DFT results

LDA on r2SCAN+rVV10 geometries gives a free-standing (101) film of 6 cation layers cut from tetragonal (P42/nmc) ZrO2 (indexed on a 3.6 × 3.6 × 5.2 Å cell, bare, doped with 2 Sm for Zr and 1 O vacancy per 45 Å² cell, dopants in the second cation layer) (remark: the same calculation in r2SCAN+rVV10 missed its lab check; the doped film is only metastable with the dopants in the middle) a segregation energy relative to the film centre, negative if favourable of -0.380 eV per Sm.